First-principles data

## PtLa8As3Te4 (R-3m), sulfur at the tellurium position (S_Te) (site 1 of 2), 1-in-8 replacement
GGA-PBEsol results
substitution energy: -0.69 eV

## Pd2B (Pnnm), gallium at the boron position (Ga_B), 1-in-8 replacement
PET-MAD-S 1.6 (machine-learned potential) results
substitution energy: 0.42 eV

## AuPt2Hf (P4/mmm), (110) surface plane, 7.3 Å thick
DFT-LDA results
remark: doubtful: it includes the strain energy of another functional's geometry
surface energy: 1.67 J/m²

## Ga2AgAsSe2 (I-4m2), (100) surface plane, 4.0 Å thick
vdW-DF3-opt2 results
electron affinity: 4.50 eV

## fluorite-type In2Au, nickel at the indium position (Ni_In), 1-in-16 replacement
r²SCAN results
density of states within about 0.4 eV of the Fermi level: 0.416 states/eV per atom

## AlCu3Ti4 (P4mm), neutral titanium monovacancy (V_Ti) (site 4 of 4), calculated in a cell of 32 atoms
r2SCAN+D3(BJ)-ATM results
density of states within about 0.4 eV of the Fermi level: 0.579 states/eV per atom

## MoWSiGe3 (Cm), (010) surface plane, 9.8 Å thick
r²SCAN results
surface energy: 2.25 J/m²

## strontium orthostannate (P4_2/ncm), phosphorus at the tin position (P_Sn), 1-in-4 replacement
GGA-PBEsol results
remark: doubtful
net spin moment of the cell: 0.371 μB
largest spin moment on one atom: 0.069 μB

## L12 CuPd3
r²SCAN results
density of states within about 0.4 eV of the Fermi level: 0.889 states/eV per atom

## Zn3Mg2S2Te3 (R3m)
GGA-PBEsol results
remark: without LO-TO splitting
highest zone-center phonon: 329 cm⁻¹

## Ba3Cu2O6 (I4/mmm)
optPBE-vdW results
density of states within about 0.4 eV of the Fermi level: 0.711 states/eV per atom

## lithium aluminum selenide (Pna2_1), (010) surface plane, 8.3 Å thick
revTPSS results
electron affinity: 3.07 eV